{"compound": "cleavage of adsorbed RhO(hfac) into surface-bound RhO and hexafluoroacetylacetonate fragments on Rh(100)", "system": "hfac: hexafluoroacetylacetonate", "method": "harmonic transition-state theory on RPBE//rev-vdW-DF2", "remark": "an earlier saddle may be higher", "log10 of the forward rate constant in s⁻¹ (200 °C)": 7.4, "log10 of the forward rate constant in s⁻¹ (300 °C)": 8.3, "log10 of the forward rate constant in s⁻¹ (400 °C)": 9.0, "log10 of the backward rate constant in s⁻¹ (300 °C, per site at unit coverages)": 8.4}
{"compound": "the reaction Ru(cymene)(tmm)* → Ru(cymene)* + tmm* on Ru(0001) precovered with 1.9 tmm per nm²", "system": "1.59 nm² cell, cymene: p-cymene, tmm: trimethylenemethane", "method": "harmonic transition-state theory on r2SCAN+rVV10//rev-vdW-DF2", "remark": "the same calculation in rev-vdW-DF2 missed its lab check on clean surfaces' barriers; only an estimate, as no saddle converged; may be too fast, as any rise to the separated fragments isn't counted", "log10 of the forward rate constant in s⁻¹ (200 °C)": -1.8, "log10 of the forward rate constant in s⁻¹ (300 °C)": 0.8, "log10 of the forward rate constant in s⁻¹ (400 °C)": 2.7, "log10 of the reaction probability per collision from the gas (300 °C, if the layer doesn't block it)": -7.2}
{"compound": "the reaction Pt(CH3)3(Cp)* + O* → Pt(CH3)3* + cyclo[CH(O)CHCHCHCH]* on Pt(111)", "method": "harmonic transition-state theory on rev-vdW-DF2", "remark": "this method missed its lab check on barriers; only an estimate, as no saddle converged", "log10 of the forward rate constant in s⁻¹ (200 °C, per site at unit coverages)": 8.0, "log10 of the forward rate constant in s⁻¹ (300 °C, per site at unit coverages)": 9.0, "log10 of the forward rate constant in s⁻¹ (400 °C, per site at unit coverages)": 9.7, "log10 of the backward rate constant in s⁻¹ (300 °C, per site at unit coverages)": -9.3}
{"compound": "reaction Al(EtCp)Cl* → Al(EtCp)* + Cl* on Al/Ru-terminated RuAl(110)", "method": "harmonic transition-state theory on r2SCAN+rVV10//rev-vdW-DF2", "remark": "the same calculation in rev-vdW-DF2 missed its lab check on barriers; an adsorbate's ring lies on the surface, and has nearly left its metal; the slab's lower magnetic state isn't used", "log10 of the forward rate constant in s⁻¹ (200 °C)": 7.0, "log10 of the forward rate constant in s⁻¹ (300 °C)": 7.9, "log10 of the forward rate constant in s⁻¹ (400 °C)": 8.6}
{"compound": "cleavage of MoCl5* into MoCl4* + Cl* on a tetragonal MoSi2(112) slab terminated by Si and pre-covered by 6.5 CH3 per nm²", "system": "lateral cell area: 1.24 nm²", "method": "harmonic transition-state theory on optB88-vdW//rev-vdW-DF2", "remark": "the same calculation in rev-vdW-DF2 missed its lab check on clean surfaces' barriers; the surface itself rearranges; includes a transfer of charge that depends on the cell, and is probably overstated; it may split as it lands; the layer has a lower arrangement that the search missed; may include a further rebuilding of the surface; may be too fast, as any rise to the separated fragments isn't counted", "log10 of the forward rate constant in s⁻¹ (200 °C)": 7.4, "log10 of the forward rate constant in s⁻¹ (300 °C)": 8.4, "log10 of the forward rate constant in s⁻¹ (400 °C)": 9.0}
{"compound": "reaction Co(iPr-amd)2* → Co(CH3CH(CH3)NC(CH2)NCH(CH3)CH3)(iPr-amd)* + H* on Si-terminated CoSi2(111) precovered with 0.7 iPr-amd per nm²", "system": "1.49 nm² cell, iPr-amd: N,N'-diisopropylacetamidinate", "method": "harmonic transition-state theory on RPBE//rev-vdW-DF2", "remark": "the barrier may be far too high, as the path may not begin at the reactant's lowest pose; may be too fast, as any rise to the separated fragments isn't counted; may be bound too weakly, as this method favours another spin; the reactant is unbound in this method, so this means little", "log10 of the forward rate constant in s⁻¹ (200 °C)": 13.0, "log10 of the forward rate constant in s⁻¹ (300 °C)": 13.1, "log10 of the forward rate constant in s⁻¹ (400 °C)": 13.1}
{"compound": "H atom transfer from adsorbed Ni(C2H5)Cl to the Al-terminated Ni2Al3(10-11) surface, leaving Ni(C2H4)Cl*", "method": "harmonic transition-state theory on r2SCAN+rVV10//rev-vdW-DF2", "remark": "the same calculation in rev-vdW-DF2 missed its lab check on barriers; the barrier may be too low, as DFT didn't follow the whole path", "log10 of the forward rate constant in s⁻¹ (200 °C)": 10.6, "log10 of the forward rate constant in s⁻¹ (300 °C)": 11.0, "log10 of the forward rate constant in s⁻¹ (400 °C)": 11.2}
{"compound": "surface reaction SiI3(ads) → SiI2(ads) + I(ads) on C49-TiSi2(021) with Si termination (lattice parameters a < c < b)", "method": "harmonic transition-state theory on rev-vdW-DF2", "remark": "this method missed its lab check on barriers; the surface itself rearranges; an adsorbate has partly split; DFT didn't follow the whole path; the saddle is mainly another motion than the bond's breaking", "log10 of the forward rate constant in s⁻¹ (200 °C)": 10.4, "log10 of the forward rate constant in s⁻¹ (300 °C)": 10.8, "log10 of the forward rate constant in s⁻¹ (400 °C)": 11.1}
{"compound": "elementary step Al(CH3CH(CH2)CH3)2* + ZrI4* → Al(CH3CH(CH2)CH3)2I* + ZrI3* over the Al-terminated D023 ZrAl3(110) slab", "method": "harmonic transition-state theory on RPBE//rev-vdW-DF2", "remark": "close to its periodic image, so may depend on the cell's size", "log10 of the forward rate constant in s⁻¹ (200 °C, per site at unit coverages)": 4.8, "log10 of the forward rate constant in s⁻¹ (300 °C, per site at unit coverages)": 6.2, "log10 of the forward rate constant in s⁻¹ (400 °C, per site at unit coverages)": 7.2, "log10 of the backward rate constant in s⁻¹ (300 °C, per site at unit coverages)": 8.1}
{"compound": "chd* → cyclo[CH2CHCHCHCHCH]* + H* on Mo(110) at an Cl precoverage of 8.0 nm⁻²", "system": "1.12 nm² cell, chd: 1,3-cyclohexadiene", "method": "harmonic transition-state theory on RPBE//rev-vdW-DF2", "remark": "the barrier may be too low, as DFT didn't follow the whole path; may be too fast, as any rise to the separated fragments isn't counted; the reactant is unbound in this method, so this means little", "log10 of the forward rate constant in s⁻¹ (200 °C)": -5.7, "log10 of the forward rate constant in s⁻¹ (300 °C)": -2.6, "log10 of the forward rate constant in s⁻¹ (400 °C)": -0.4}
{"compound": "NHN(a) → NH(a) + N(a) on the Ir(100) facet", "method": "harmonic transition-state theory on RPBE//rev-vdW-DF2", "log10 of the forward rate constant in s⁻¹ (200 °C)": 8.4, "log10 of the forward rate constant in s⁻¹ (300 °C)": 9.2, "log10 of the forward rate constant in s⁻¹ (400 °C)": 9.9, "log10 of the backward rate constant in s⁻¹ (300 °C, per site at unit coverages)": 5.0}
{"compound": "the reaction Ni(iPr-amd)2* + H* → Ni(iPr-amd)* + HiPr-amd* on Al-terminated NiAl(100)", "system": "HiPr-amd: N,N'-diisopropylacetamidine, iPr-amd: N,N'-diisopropylacetamidinate", "method": "harmonic transition-state theory on rev-vdW-DF2", "remark": "this method missed its lab check on barriers; an adsorbed state has a lower form, perhaps behind a barrier; the path may rise further; a lower minimum lies just before the saddle; only an estimate, as no saddle converged", "log10 of the forward rate constant in s⁻¹ (200 °C, per site at unit coverages)": 13.0, "log10 of the forward rate constant in s⁻¹ (300 °C, per site at unit coverages)": 13.1, "log10 of the forward rate constant in s⁻¹ (400 °C, per site at unit coverages)": 13.1}
{"compound": "reaction HCl* → Cl* + H* on Al/Rh-terminated RhAl(110) precovered with 6.9 Cl per nm²", "system": "lateral cell area: 1.01 nm²", "method": "harmonic transition-state theory on rev-vdW-DF2", "remark": "this method missed its lab check on clean surfaces' barriers; an adsorbed state may be short-lived", "log10 of the forward rate constant in s⁻¹ (200 °C)": 10.6, "log10 of the forward rate constant in s⁻¹ (300 °C)": 11.1, "log10 of the forward rate constant in s⁻¹ (400 °C)": 11.4}
{"compound": "reaction TiCpCl* → Ti(Cp)* + Cl* on Si/Ti-terminated Ti5Si3(0001)", "method": "harmonic transition-state theory on rev-vdW-DF2", "remark": "this method missed its lab check on barriers; the program warned about an electronic state", "log10 of the forward rate constant in s⁻¹ (200 °C)": 7.8, "log10 of the forward rate constant in s⁻¹ (300 °C)": 8.8, "log10 of the forward rate constant in s⁻¹ (400 °C)": 9.5, "log10 of the backward rate constant in s⁻¹ (300 °C, per site at unit coverages)": 3.3}
{"compound": "Mo((CH3)3CN)(N(CH3)2)2* → Mo(N(CH3)2)2* + (CH3)3CN* at the Si-terminated Mo5Si3(110) surface", "method": "harmonic transition-state theory on rev-vdW-DF2", "remark": "this method missed its lab check on barriers; no saddle was found on the path", "log10 of the forward rate constant in s⁻¹ (200 °C)": 9.5, "log10 of the forward rate constant in s⁻¹ (300 °C)": 10.2, "log10 of the forward rate constant in s⁻¹ (400 °C)": 10.8, "log10 of the backward rate constant in s⁻¹ (300 °C, per site at unit coverages)": 0.9}
{"compound": "reaction CH* → C* + H* on Al/Cu-terminated θ-CuAl2(101)", "method": "harmonic transition-state theory on rev-vdW-DF2", "remark": "this method missed its lab check on barriers", "log10 of the forward rate constant in s⁻¹ (200 °C)": 0.6, "log10 of the forward rate constant in s⁻¹ (300 °C)": 2.8, "log10 of the forward rate constant in s⁻¹ (400 °C)": 4.4}
{"compound": "reaction Hf(MeCp)2* + H* → Hf(MeCp)* + MeCpH* on Hf/N-terminated HfN(100)", "system": "MeCpH: 1-methylcyclopentadiene", "method": "harmonic transition-state theory on optB88-vdW//rev-vdW-DF2", "remark": "the same calculation in rev-vdW-DF2 missed its lab check on barriers; only an estimate, as no saddle converged", "log10 of the forward rate constant in s⁻¹ (200 °C, per site at unit coverages)": -3.6, "log10 of the forward rate constant in s⁻¹ (300 °C, per site at unit coverages)": -0.7, "log10 of the forward rate constant in s⁻¹ (400 °C, per site at unit coverages)": 1.4, "log10 of the backward rate constant in s⁻¹ (300 °C, per site at unit coverages)": 6.7}
{"compound": "reaction SiH3CH3* → CH3* + SiH3* on Ni-terminated δ-Ni2Si(100) (axes b < a < c) precovered with 7.6 CH3 per nm²", "system": "lateral cell area: 1.05 nm²", "method": "harmonic transition-state theory on rev-vdW-DF2", "remark": "this method missed its lab check on clean surfaces' barriers; the layer rearranges into a higher form than its reference, and a lower one may exist; the search may have missed a lower arrangement of the layer; only an estimate, as no saddle converged", "log10 of the forward rate constant in s⁻¹ (200 °C)": -14.3, "log10 of the forward rate constant in s⁻¹ (300 °C)": -10.1, "log10 of the forward rate constant in s⁻¹ (400 °C)": -7.1, "log10 of the backward rate constant in s⁻¹ (300 °C, per site at unit coverages)": 4.8, "log10 of the reaction probability per collision from the gas (300 °C, if the layer doesn't block it)": -23.0}
{"compound": "reaction Ta((CH3)3CN)(N(CH3)2)3(NH2)* → Ta((CH3)3CN)(N(CH3)2)3* + NH2* on N-terminated ε-TaN(10-11)", "method": "harmonic transition-state theory on optB88-vdW//rev-vdW-DF2", "remark": "the same calculation in rev-vdW-DF2 missed its lab check on barriers", "log10 of the forward rate constant in s⁻¹ (200 °C)": 9.5, "log10 of the forward rate constant in s⁻¹ (300 °C)": 9.9, "log10 of the forward rate constant in s⁻¹ (400 °C)": 10.2, "log10 of the backward rate constant in s⁻¹ (300 °C, per site at unit coverages)": -0.1}